When the hafnium rhodium boride HfRh3B in Pm-3m is calculated with DFT-r2SCAN, the states at the Fermi level per eV per atom of its element (Hf 5d) is 0.001, the states at the Fermi level per eV per atom of its element (Rh 4d) is 0.033 and the states at the Fermi level per eV per atom of its element (B 2p) is 0.001. When the barium silver fluoride BaAg4F12 in Im-3m is calculated with DFT-r2SCAN, the states at the Fermi level is 0.33 per eV per atom.